DFT results

a shorted capacitor of wurtzite Zn0.67Mg0.33O (0001) between Si-ended NiSi2(111) electrodes, 8 cation planes thick, ordered alloy with zigzag chains of the rarer cation, fluorite-type NiSi2 strained to fit the film, abrupt single-domain model by PBEsol with a finer k-mesh on r2SCAN+rVV10 geometries (remark: the same calculation in HSE06 missed its lab check; carriers spilled into the film in r2SCAN+rVV10, so barriers and fields reflect a pinned band edge, not the interface) → n-type SBH (polarization away from the interface) -0.28 eV, Φn (P pointing toward the interface) -0.32 eV, φBp at the interface where P points from the electrode into the film 1.91 eV, Φp (P pointing toward the interface) 1.95 eV
a shorted capacitor of polar (Pca21) Hf0.5Zr0.5O2 (001) between Mo(110) electrodes, 8 cation planes thick, ordered alloy, bcc Mo strained to fit the film, abrupt single-domain model, polarization counted from cubic fluorite, with Sc in place of all the outermost cations and 1/2 O removed for each outermost cation at its top interface, polarized toward the top interface by HSE06 band edges on the r2SCAN+rVV10 line-up (remark: this method missed its lab check; the film became distorted at an interface) → n-type SBH (polarization away from the interface) 1.91 eV, Φn (P pointing toward the interface) 1.22 eV, φBp at the interface where P points from the electrode into the film 3.84 eV, Φp (P pointing toward the interface) 4.52 eV
short-circuited W(110)/wurtzite Al₀.₆₇Sc₀.₃₃N(0001)/W(110) capacitor, 8 cation planes thick, ordered alloy with zigzag chains of the rarer cation, bcc W strained to fit the film, abrupt single-domain model, with 1/3 N added for each outermost cation at its top interface, polarized away from the top interface by PBEsol with a finer k-mesh on r2SCAN+rVV10 geometries (remark: the same calculation in HSE06 missed its lab check) → n-type SBH (polarization away from the interface) 0.96 eV, Φn (P pointing toward the interface) 1.20 eV, φBp at the interface where P points from the electrode into the film 1.88 eV, Φp (P pointing toward the interface) 1.63 eV
short-circuited TiN(111)/Al₀.₆₇Sc₀.₃₃N(0001)/TiN(111) capacitor with a wurtzite film and Ti-terminated electrodes, 8 cation planes thick, ordered alloy with zigzag chains of the rarer cation, rock-salt TiN strained to fit the film, abrupt single-domain model, with Pt in place of the metal of the electrode's first plane at its top interface, polarized toward the top interface by LDA on r2SCAN+rVV10 geometries (remark: the same calculation in HSE06 missed its lab check; the electrode is strained by up to 5.6%; an electrode reconstructed) → n-type SBH (polarization away from the interface) 0.48 eV, Φn (P pointing toward the interface) 1.94 eV, φBp at the interface where P points from the electrode into the film 2.36 eV, Φp (P pointing toward the interface) 0.90 eV
short-circuited ZrN(111)/Zn₀.₆₇Mg₀.₃₃O(0001)/ZrN(111) capacitor with a wurtzite film and N-terminated electrodes, 8 cation planes thick, ordered alloy with zigzag chains of the rarer cation, rock-salt ZrN strained to fit the film, abrupt single-domain model by r2SCAN+rVV10 (remark: the same calculation in HSE06 missed its lab check; an electrode reconstructed; a band edge is near the Fermi level in r2SCAN+rVV10, so carriers may spill into the film) → n-type SBH (polarization away from the interface) 0.86 eV, Φn (P pointing toward the interface) 0.23 eV, φBp at the interface where P points from the electrode into the film 1.31 eV, Φp (P pointing toward the interface) 1.94 eV
a shorted capacitor of polar (Pca21) HfO2 (001) between W(110) electrodes, 10 cation planes thick, bcc W strained to fit the film, abrupt single-domain model, polarization counted from cubic fluorite by r2SCAN+rVV10 (remark: the same calculation in HSE06 missed its lab check) → n-type SBH (polarization away from the interface) 1.87 eV, Φn (P pointing toward the interface) 2.36 eV, φBp at the interface where P points from the electrode into the film 3.10 eV, Φp (P pointing toward the interface) 2.62 eV
short-circuited VN(111)/ZnO(0001)/VN(111) capacitor with a wurtzite film and V-terminated electrodes, 8 cation planes thick, rock-salt VN strained to fit the film, single domain by HSE06 band edges on the r2SCAN+rVV10 line-up (remark: this method missed its lab check; an electrode reconstructed; an interface reacted; carriers spilled into the film in r2SCAN+rVV10, so barriers and fields reflect a pinned band edge, not the interface) → n-type SBH (polarization away from the interface) -0.60 eV, Φn (P pointing toward the interface) 0.67 eV, φBp at the interface where P points from the electrode into the film 3.14 eV, Φp (P pointing toward the interface) 1.88 eV
short-circuited TaC(111)/Al₀.₇₅Y₀.₂₅N(0001)/TaC(111) capacitor with a wurtzite film and Ta-terminated electrodes, 8 cation planes thick, ordered alloy with zigzag chains of the rarer cation, rock-salt TaC strained to fit the film, abrupt single-domain model by spin-polarized r2SCAN+rVV10 on geometries relaxed without spin (remark: the same calculation in HSE06 missed its lab check; the electrode is strained by up to 6.2%) → n-type SBH (polarization away from the interface) 0.89 eV, Φn (P pointing toward the interface) 1.23 eV, φBp at the interface where P points from the electrode into the film 2.40 eV, Φp (P pointing toward the interface) 2.07 eV
short-circuited Mo(110)/HfO₂(001)/Mo(110) capacitor with a polar Pca2_1 film, 8 cation planes thick, bcc Mo strained to fit the film, abrupt single-domain model, polarization counted from cubic fluorite, with 1 O added for each outermost cation at its top interface, polarized toward the top interface by HSE06 band edges on the r2SCAN+rVV10 line-up (remark: this method missed its lab check) → n-type SBH (polarization away from the interface) 2.29 eV, Φn (P pointing toward the interface) 2.33 eV, φBp at the interface where P points from the electrode into the film 3.83 eV, Φp (P pointing toward the interface) 3.79 eV
short-circuited Rh/o-Hf₀.₅Zr₀.₅O₂/Rh heterostructure (polar Pca2_1 phase, all layers (001)-oriented), 8 cation planes thick, ordered alloy, fcc Rh strained to fit the film, abrupt single-domain model, polarization counted from cubic fluorite by HSE06 band edges on the r2SCAN+rVV10 line-up (remark: this method missed its lab check; the electrode is strained by up to 6.2%; an electrode reconstructed) → n-type SBH (polarization away from the interface) 2.57 eV, Φn (P pointing toward the interface) 3.25 eV, φBp at the interface where P points from the electrode into the film 3.20 eV, Φp (P pointing toward the interface) 2.52 eV
short-circuited Mo(110)/ZrO₂(001)/Mo(110) capacitor with a polar Pca2_1 film, 8 cation planes thick, bcc Mo strained to fit the film, abrupt single-domain model, polarization counted from cubic fluorite, with 1/2 H added for each outermost cation at its top interface, polarized toward the top interface by PBEsol with a finer k-mesh on r2SCAN+rVV10 geometries (remark: the same calculation in HSE06 missed its lab check) → n-type SBH (polarization away from the interface) 1.18 eV, Φn (P pointing toward the interface) 1.11 eV, φBp at the interface where P points from the electrode into the film 2.67 eV, Φp (P pointing toward the interface) 2.74 eV
a shorted capacitor of polar (Pca21) HfO2 (111) between Ru(0001) electrodes, 10 cation planes thick, hcp Ru strained to fit the film, abrupt single-domain model, polarization counted from cubic fluorite by LDA on r2SCAN+rVV10 geometries (remark: the same calculation in HSE06 missed its lab check) → n-type SBH (polarization away from the interface) 1.73 eV, Φn (P pointing toward the interface) 1.96 eV, φBp at the interface where P points from the electrode into the film 2.55 eV, Φp (P pointing toward the interface) 2.32 eV
tetragonal PbZr₀.₅Ti₀.₅O₃(001) thin film (space group P4mm) with aluminum (001) top and bottom electrodes shorted together, 16 cation planes thick, ending in (Zr,Ti)O2 below and PbO above, ordered alloy, fcc Al strained to fit the film, abrupt single-domain model, polarized away from the top interface by r2SCAN+rVV10 (remark: the same calculation in HSE06 missed its lab check) → n-type SBH (polarization away from the interface) 1.23 eV, Φn (P pointing toward the interface) 0.67 eV, φBp at the interface where P points from the electrode into the film 1.58 eV, Φp (P pointing toward the interface) 2.14 eV
short-circuited TiN(111)/Hf₀.₅Zr₀.₅O₂(001)/TiN(111) capacitor with N-terminated electrodes and monoclinic P21/c Hf₀.₅Zr₀.₅O₂, 8 cation planes thick, ordered alloy, clamped to the polar phase's lattice, twofold axis a along the polar phase's long axis, rock-salt TiN strained to fit the film, abrupt single-domain model by LDA on r2SCAN+rVV10 geometries (remark: the same calculation in HSE06 missed its lab check; an electrode reconstructed) → electron barrier height averaged over both interfaces 1.59 eV, average p-type Schottky barrier height of the two interfaces 2.12 eV
short-circuited CoSi₂(111)/Zn₀.₆₇Mg₀.₃₃O(0001)/CoSi₂(111) capacitor with a wurtzite film and Si-terminated electrodes, 8 cation planes thick, ordered alloy with zigzag chains of the rarer cation, fluorite-type CoSi2 strained to fit the film, single domain by PBEsol with a finer k-mesh on r2SCAN+rVV10 geometries (remark: the same calculation in HSE06 missed its lab check; an electrode reconstructed; an interface reacted; a band edge is near the Fermi level in r2SCAN+rVV10, so carriers may spill into the film) → n-type SBH (polarization away from the interface) -0.45 eV, Φn (P pointing toward the interface) -0.13 eV, φBp at the interface where P points from the electrode into the film 2.06 eV, Φp (P pointing toward the interface) 1.74 eV
CoSi₂(001)/Pca2_1-Hf₀.₅Zr₀.₅O₂(001)/CoSi₂(001) junction in short circuit with Si termination of both electrodes, 8 cation planes thick, ordered alloy, fluorite-type CoSi2 strained to fit the film, abrupt single-domain model, polarization counted from cubic fluorite, with 1/2 O removed and 1/2 N added for each outermost cation at its top interface, polarized toward the top interface by HSE06 band edges on the r2SCAN+rVV10 line-up (remark: this method missed its lab check; the electrode is strained by up to 5.1%) → n-type SBH (polarization away from the interface) 2.01 eV, Φn (P pointing toward the interface) 2.45 eV, φBp at the interface where P points from the electrode into the film 3.73 eV, Φp (P pointing toward the interface) 3.30 eV